Simulation summary

Cu on Te's site in free-standing monolayer 2H-MoTe2
functional: r2SCAN+rVV10 with spin–orbit coupling
remark: such values missed their lab check
(+1/0) charge transition level above the VBM: 0.07 eV
(+1/0) charge transition level below the CBM: 0.97 eV
(+1/0) transition level referenced to vacuum: -4.88 eV
(0/-1) charge transition level above the VBM: 0.72 eV
(0/-1) charge transition level below the CBM: 0.32 eV
(0/-1) transition level referenced to vacuum: -4.23 eV

C-type yttrium(III) oxide, Al at the Y position (Al_Y), ground-state configuration in each charge state
functional: HSE06
remark: not checked against measurements
(+1/0) charge transition level above the VBM: 0.87 eV
pressure coefficient of ε(+1/0) − EV: -11 meV/GPa
pressure coefficient of EC − ε(+1/0): 39 meV/GPa

indium gallium zinc oxide (InGaZnO4) (P2/m, No. 10), Hg at the Ga position (Hg_Ga), ordered cation arrangement, net magnetization 1 μB (q = 0), 0 μB (q = -1)
functional: DD-r2SCAN
(0/-1) charge transition level above the VBM: 1.65 eV
(0/-1) charge transition level below the CBM: 2.43 eV

N on O's site in free-standing monolayer BiOCl
functional: r2SCAN+rVV10 with spin–orbit coupling
remark: one charge is never the lowest in HSE06 (negative U); such values missed their lab check
(0/-1) charge transition level above the VBM: 0.36 eV
(0/-1) charge transition level below the CBM: 2.49 eV
(0/-1) transition level referenced to vacuum: -7.38 eV

Pt substituting for Mo in free-standing monolayer 2H-MoS2
functional: r2SCAN+rVV10
remark: such values missed their lab check
(+2/+1) charge transition level above the VBM: -0.65 eV
(+2/+1) charge transition level below the CBM: 2.42 eV
(+2/+1) transition level referenced to vacuum: -6.81 eV
(+1/0) charge transition level above the VBM: 0.38 eV
(+1/0) charge transition level below the CBM: 1.39 eV
(+1/0) transition level referenced to vacuum: -5.78 eV

4H-carborundum, native Si interstitial (Si_i), spin state with total moment 0 μB for defect charge +4 and 1 μB for defect charge +3, metastable form of the defect at charge +4
functional: HISS
remark: one charge is never the lowest (negative U); an unsure charge correction; this method missed its lab check
(+4/+3) charge transition level above the VBM: 0.25 eV
(+4/+3) charge transition level below the CBM: 3.43 eV

monoclinic HfO2 (P21/c), Sn on Hf's site next to a vacancy of O, on the O site with 3 Hf neighbours at a mean 2.08 Å, net spin 0 μB at charge 0 and 1 μB at charge -1
functional: r2SCAN
remark: this method missed its lab check
(0/-1) charge transition level above the VBM: 3.93 eV
(0/-1) charge transition level below the CBM: 0.66 eV

trigonal tellurium, B on a lattice site (B_Te)
functional: r2SCAN+rVV10 with HSE06 band edges
remark: an unsure finite-size correction; spin-orbit coupling matters here, and is left out; a charge may not be stable; this method missed its lab check
(-1/-3) charge transition level above the VBM: 0.41 eV
(-1/-3) charge transition level below the CBM: 0.20 eV

amorphous HfSiO4 with one added Co atom, mean of per-cell minimum-energy sites
functional: PBEsol on r2SCAN geometries
remark: not checked against measurements; a learned potential made the glass; this method may prefer other sites
(+1/0) charge transition level above the VBM: 3.03 eV
(0/-1) charge transition level above the VBM: 3.12 eV

alpha-quartz silicon dioxide (P3221, No. 154), Mg–Sn complex (Mg_Si–Sn_Si), spin state with total moment 1 μB for defect charge -1 and 0 μB for defect charge -2, metastable form of the defect at charge -2
functional: DD-r2SCAN
(-1/-2) charge transition level above the VBM: 5.20 eV
(-1/-2) charge transition level below the CBM: 5.39 eV

interstitial oxygen in amorphous indium gallium zinc oxide (In:Ga:Zn = 3:2:1), at a site where it rests at charge 0 as a peroxide ion, with O bonded to In at 2.11 Å, In at 2.34 Å, In at 2.56 Å, and O bonded to In at 2.17 Å, In at 2.26 Å, In at 2.31 Å
functional: HSE06
remark: a learned potential made the glass; not checked against measurements, and a related check on crystals missed; one site in one model; includes a lasting rearrangement of the glass
(0/-2) charge transition level above the VBM: 1.52 eV

trigonal yttrium oxide fluoride, H at the F position (H_F)
functional: G0W0@r2SCAN + r2SCAN relaxation energies
remark: the carriers may be the host's own; a charge may not be stable; the host's gap may be too narrow; not converged with the cell's size; not checked against measurements
(-1/-2) charge transition level above the VBM: 6.92 eV

α-aluminium oxide, interstitial Co atom (Co_i), total magnetic moment 2 μB for q = +1 and 1 μB for q = 0
functional: HSE06
remark: one charge is never the lowest (negative U)
(+1/0) charge transition level above the VBM: 7.52 eV
(+1/0) charge transition level below the CBM: 0.59 eV

aluminium arsenide (AlAs), Cd at the Al position (Cd_Al)
functional: r2SCAN with HSE06 band edges + a polaron self-interaction correction
remark: may be too deep; this method missed its lab check
(0/-1) charge transition level above the VBM: 0.52 eV
(0/-1) charge transition level below the CBM: 1.57 eV

α-TeO2 (P41212), Ta on Te's site
functional: HSE06
remark: spin-orbit coupling matters here, and is left out; less sure for a partly filled d or f shell; the host's gap may be too narrow; this method missed its lab check
(+1/-1) charge transition level above the VBM: 2.52 eV
(+1/-1) charge transition level below the CBM: 1.68 eV

B-niobia (C2/c, No. 15), S at the O position (S_O), 8f Wyckoff site, 2 Nb neighbours, mean distance 1.94 Å
functional: HSE06
remark: an unsure finite-size correction; the host's gap is unsure
(+6/+4) charge transition level above the VBM: 2.54 eV
(+6/+4) charge transition level below the CBM: 1.63 eV

bixbyite indium sesquioxide (Ia-3, No. 206), Bi at the In position (Bi_In), 6-fold O-coordinated In site, mean distance 2.19 Å, total magnetic moment 1 μB for q = +1 and 0 μB for q = 0
functional: HISS
remark: this method missed its lab check
(+1/0) charge transition level above the VBM: 2.15 eV
(+1/0) charge transition level below the CBM: 1.40 eV

Os substituting for Mo in free-standing monolayer 2H-MoSe2
functional: dielectric-dependent range-separated hybrid r2SCAN
remark: such values missed their lab check
(+2/+1) charge transition level above the VBM: 0.33 eV
(+2/+1) charge transition level below the CBM: 2.11 eV
(+2/+1) transition level referenced to vacuum: -5.66 eV
(+1/0) charge transition level above the VBM: 1.11 eV
(+1/0) charge transition level below the CBM: 1.33 eV
(+1/0) transition level referenced to vacuum: -4.88 eV

rutile germanium oxide (P42/mnm, No. 136), Si at the O position (Si_O)
functional: G0W0@r2SCAN + r2SCAN relaxation energies
remark: an unsure finite-size correction; the host's gap may be too narrow; the carriers probably lie mostly on the host's atoms; not converged with the cell's size; not checked against measurements
(+4/+2) charge transition level above the VBM: 2.60 eV

Ag substituting for W in free-standing monolayer 2H-WSe2
functional: HSE06
remark: such values missed their lab check
(+1/0) charge transition level above the VBM: 0.27 eV
(+1/0) charge transition level below the CBM: 1.81 eV
(+1/0) transition level referenced to vacuum: -5.21 eV
(0/-1) charge transition level above the VBM: 1.21 eV
(0/-1) charge transition level below the CBM: 0.86 eV
(0/-1) transition level referenced to vacuum: -4.26 eV

cubic dysprosium(III) oxide, Mg at the Dy position (Mg_Dy), lattice site of multiplicity 8 and Wyckoff letter a, bonded to 6 O, bond lengths averaging 2.28 Å
functional: DD-RSH-CAM
remark: the host's gap may be too wide; this method missed its lab check; 4f levels left out
(+3/+2) charge transition level above the VBM: 1.16 eV
(+3/+2) charge transition level below the CBM: 5.58 eV
(+2/+1) charge transition level above the VBM: 1.57 eV
(+2/+1) charge transition level below the CBM: 5.17 eV
(+1/-1) charge transition level above the VBM: 1.94 eV
(+1/-1) charge transition level below the CBM: 4.80 eV

tetragonal lead titanium oxide (P4mm, No. 99), interstitial Cl atom (Cl_i)
functional: HSE06
remark: a lower state may be missing; the guest may have taken a host atom's site; the host's gap is unsure; this method missed its lab check
(+1/-1) charge transition level above the VBM: 1.17 eV
(+1/-1) charge transition level below the CBM: 1.98 eV

sp²-bonded amorphous BN with a single Al interstitial, mean of per-cell minimum-energy sites
functional: DD-PBE0 on r2SCAN geometries
remark: not checked against measurements; the glass is a bond-switching model; a charge between them is left out, as it didn't stay on the guest
(+3/+1) charge transition level above the VBM: 0.37 eV

AsIn4P3 (P-43m, No. 215), interstitial Zn atom (Zn_i), alloy with an ordered atomic arrangement
functional: HSE06 + a hydrogenic model with r2SCAN's band mass
remark: a lower state may be missing; this method missed its lab check
(+2/+1) charge transition level above the VBM: 1.12 eV
(+2/+1) charge transition level below the CBM: 0.03 eV

magnesia (MgO), C at the O position (C_O)
functional: HSE06
remark: a charge may not be stable; an unsure finite-size correction; the carriers may be the host's own; the host's gap may be too narrow
(+6/+4) charge transition level above the VBM: 0.14 eV
(+6/+4) charge transition level below the CBM: 6.40 eV

gallium interstitial in amorphous SiBCN with 8% hydrogen, mean of per-cell minimum-energy sites
functional: PBEsol on r2SCAN geometries
remark: not checked against measurements; the glass is a bond-switching model; the guest binds to a flaw of the glass in some cells; a charge between them is left out, as it didn't stay on the guest
(+3/+1) charge transition level above the VBM: 0.05 eV

interstitial Zn atom in organosilicate glass (SiCOH) with 25% CH2 bridges, mean of per-cell minimum-energy sites
functional: DD-PBE0 on r2SCAN geometries
remark: not checked against measurements; the glass is a bond-switching model
(+2/+1) charge transition level above the VBM: 3.41 eV
(+1/0) charge transition level above the VBM: 3.42 eV

O2-substituted 1T-SnS2 single layer, O2 on the S sublattice, free-standing
functional: HSE06
remark: one charge is never the lowest in HSE06 (negative U); such values missed their lab check
(+2/+1) charge transition level above the VBM: 0.78 eV
(+2/+1) charge transition level below the CBM: 1.74 eV
(+2/+1) transition level referenced to vacuum: -6.66 eV
(+1/0) charge transition level above the VBM: 0.36 eV
(+1/0) charge transition level below the CBM: 2.17 eV
(+1/0) transition level referenced to vacuum: -7.08 eV

indium(III) nitride (InN), interstitial Na atom (Na_i)
functional: HSE06 + a hydrogenic model with r2SCAN's band mass
remark: an unsure finite-size correction; a lower state may be missing; this method missed its lab check
(+1/0) charge transition level above the VBM: 0.68 eV
(+1/0) charge transition level below the CBM: 0.00 eV

indium(III) phosphide (InP), Fe at the In position (Fe_In), total magnetic moment 5 μB for q = 0 and 4 μB for q = -1
functional: HSE06
remark: this level is far from its measurements
(0/-1) charge transition level above the VBM: 0.58 eV
(0/-1) charge transition level below the CBM: 0.77 eV
lab value: InP (F-43m): defect level above the valence band 0.7 eV (for Fe, single acceptor (0/-)), defect level below the conduction band 0.65 eV (for Fe, deep acceptor, approximate)

diamond cubic Si (Fd-3m), Al on Si's site next to Au on Si's site, net spin 2 μB at charge 0 and 1 μB at charge -1
functional: DD-r2SCAN
remark: the spin is unsure
(0/-1) charge transition level above the VBM: 0.58 eV
(0/-1) charge transition level below the CBM: 0.57 eV

substitutional Ge at the B site with an adjacent H adatom in a freestanding h-BN monolayer
functional: r2SCAN+rVV10
remark: such values missed their lab check
(+1/0) charge transition level above the VBM: -0.95 eV
(+1/0) transition level referenced to vacuum: -6.99 eV
(0/-1) charge transition level above the VBM: 5.13 eV
(0/-1) transition level referenced to vacuum: -0.91 eV